Simulation summary

According to GGA-PBE, NaCuO [I4/mmm, #139] (-3.6% biaxial strain in the (001) plane) (remark: doubtful) has a mean in-plane stress, positive in tension of -5.062 GPa.

According to PBE+D3(BJ), ordered HfS0.4Se1.6 [P-3m1, #164] (+3% biaxial strain in the (0001) plane, other dimensions held) has a mean in-plane stress, positive in tension of 4.008 GPa.

At the LDA level, ordered Mg0.5Zn0.5F2 [Cmmm, #65] (-2.25% biaxial strain in the (001) plane) (remark: doubtful) shows a mean in-plane stress, positive in tension of -4.533 GPa.

According to GGA-PBE, β-quartz SiO2 (-1.5% biaxial strain in the (10-10) plane) has a mean in-plane stress, positive in tension of -3.156 GPa.

At the GGA-PBEsol level, ordered In0.375Al0.625Sb [Cm, #8] (+3% biaxial strain in the (010) plane, other dimensions held) shows a mean in-plane stress, positive in tension of 3.091 GPa.

According to LDA, AlBN2 [Pm, #6] (-1.2% biaxial strain in the (001) plane) (remark: doubtful: it relaxed to a cell whose proportions differ from the given one's by over 8%) has a mean in-plane stress, positive in tension of 5.710 GPa.

At the GGA-PBEsol level, ordered Ge0.8Si0.2 [Imma, #74] (+3% biaxial strain in the (001) plane, other dimensions held) shows a mean in-plane stress, positive in tension of 4.406 GPa.

According to GGA-PBEsol, Ba2TiSnO6 [P4/mmm, #123] (-1.5% biaxial strain in the (001) plane, other dimensions held) has a mean in-plane stress, positive in tension of -6.430 GPa.